Within r²SCAN, the (210) surface of Os2NbGa (Fm-3m) is found to have a work function of 4.06 eV.
Within r²SCAN, the (110) surface of PdTl2 (I4/mcm) is found to have a work function of 3.75 eV.